gaseous TiCl3(dmae) (name: trichloro(2-dimethylaminoethoxo)titanium) was studied in ωB97M-V without VV10//ωB97X-D3(BJ), where its μ equals 7.05 D. The reaction Ta-N + CH3OH → Ta-OCH3 + H-N of one molecule with one Ta-N bond in amorphous Ta₃N₅ network (at one 1.98 Å bond picked for a low transition state, with the attacked Ta bonded to 5 N, and the leaving N to 3 Ta at angles of 95° and 159° to the bond) was studied in r2SCAN+rVV10 (remark: barely checked against measurements; a learned potential made the glass; other bonds change too; probably about 0.2 eV too low, to judge by coupled cluster on molecules; the search is unsure in glasses with a metal; the attacked bond doesn't fully break), where its TS energy (relative to the isolated molecule and bare glass) equals 1.06 eV. The Mn(Ga)-Nᵢ associate in wurtzite gallium nitride in P6₃mc, no. 186 (charge -1, spin 2, about Cs symmetry, nucleus: N with 1 N at 1.41 Å, 2 Ga at 1.85 to 2.02 Å and 1 Mn at 1.92 Å, part of the defect, 1.92 Å from the atom with the most spin, mean of 2 alike) was studied in DFT-HSE06, where its PAW-sphere p spin population of the atom equals -0.102 electrons. Within LAK on r2SCAN geometries, a Zn atom (bonded to 4 O; 2.43 Å from the defect) at an O vacancy holding two H (charge +2; as one H on metal and a hydroxyl; the missing O was bonded to 4 In; nearest metals In at 2.1 Å, In at 2.3 Å, In at 2.3 Å, In at 2.6 Å and Ga at 3.5 Å) in amorphous In-Ga-Zn oxide (In:Ga:Zn = 3:1:2) (remark: such values missed their lab check; a learned potential made the glass) is found to have a C_Q (e²qQ/h) of ⁶⁷Zn of 16.1 MHz. Within DFT-r2SCAN, H interstitial near the Ge(001) interface with Al₂O₃ (3.9 Å into the Ge from interface 1, the upper (001) face of Ge against Al2O3, bonded to 2 Ge at charge +1, bonded to 1 Ge at charge -1) (remark: one site in one model; the same calculation in HSE06 missed its lab check) is found to have an effective correlation energy U_eff at charge state 0 of -0.04 eV. Within r2SCAN+rVV10, the etch step (*Si)(*SiH)SiI2 → the surface without it + SiI2(g) (SiI2 leaving; once the site has reacted with 1 HI) on Si(110), with one H on each top Si atom (1.25 nm² cell) (remark: this method missed its lab check on desorption) is found to have a rxn energy (to sep. products) of 0.93 eV and an E_des of the gaseous product of 0.58 eV. Within DFT-r2SCAN, the (100) surface plane of BaF₂ (barium fluoride) in Fm3̄m, no. 225 (fluorite-type structure, 15.5 Å slab, relaxed in the 1×1 cell, a cut that shares one atomic plane's atoms between the two sides, with F outermost on both sides, for the F atom 2.43 Å below the outermost atom) is found to have an outward relaxation relative to the bulk-terminated position of 0.11 Å, a lateral atomic relaxation from the bulk-truncated position of 0.06 Å, a Bader effective charge Q of -0.85 e and a nearest F–Ba separation of 2.578 Å. An O atom (bonded to 3 Ga; 3.92 Å from the defect) at interstitial H (charge -1; as H on metal; nearest metals Ga at 1.6 Å, Ga at 2.0 Å, Ga at 3.1 Å, Ga at 3.6 Å and Ga at 3.6 Å) in amorphous Ga2O3 was studied in DFT-r2SCAN (remark: not checked against measurements; a learned potential made the glass; usually not the lowest form at this charge; without the cell's charged background, about 0.2 eV higher per unit of positive charge; with the core hole its sign may differ), where its initial-state O 1s core-level binding energy shift relative to the O average in the defect-free film equals -0.18 eV and its initial-state chemical shift of the O 1s XPS binding energy from the same atom's defect-free value equals -0.77 eV. The ligand transfer F* + CH3OH → OCH3* + HF, which hands OCH3 to a top Li atom (originally bonded to 5 F) on LiF(100) (1.18 nm² cell) was studied in r2SCAN+rVV10 (remark: the saddle may be that of another motion), where its ΔZPE of activation from the adsorbed state equals 0.02 eV and its zero-point correction to the apparent activation barrier, measured from the separated reactants equals 0.04 eV. Within r2SCAN ΔSCF on r2SCAN+rVV10 geometries, an N atom (bonded to 2 C and Hf, and to Si of the surface; one of 3 alike) of intact adsorbed Hf(NMe2)4 on bare 4H-SiC(11-20) (coverage 0.93 per nm²) (remark: its lab check passed, but had no case like this; partly dissociated, with a bond stretched by over 18%) is found to have an EB(N 1s) (adsorbate-free surface E_vac = 0, calibrated to one experimental line) of 405.04 eV. Within r2SCAN molecular dynamics, a lattice Mo atom given an initial recoil energy in MoS₂ (molybdenum disulfide) (2H polytype, bonded to 6 S, 150-atom cell at 0 K, at r2SCAN+rVV10's lattice, kicked about 3° off [0001], 48° from pointing at a bonded neighbour, on a line that passes 0.2 Å from the S atom 4.7 Å ahead, one trajectory after a recoil of 15.7 eV) is found to have a distance between the recoiling atom and its original site 70.31 fs into the recoil of 2.17 Å, a distance between the recoiling atom and its original site 101.7 fs into the recoil of 2.73 Å, a distance between the recoiling atom and its original site 152.68 fs into the recoil of 2.82 Å, a distance between the recoiling atom and its original site 226.99 fs into the recoil of 2.27 Å and a distance between the recoiling atom and its original site 343.77 fs into the recoil of 2.30 Å. a free-standing (001) film of 6 cation layers cut from antipolar orthorhombic (Pbca) Hf0.5Zr0.5O2 (indexed on a 10.0 × 5.2 × 5.1 Å cell, Hf and Zr in alternate planes, with 2 H2O taken up on each face per 53 Å² cell) was studied in one-shot HSE06 on r2SCAN+rVV10 orbitals and geometries (remark: the same calculation in r2SCAN+rVV10 missed its lab check; the bare film is only metastable), where its ΔE_ads per H₂O vs. the bare slab (exothermic if negative) equals -2.153 eV.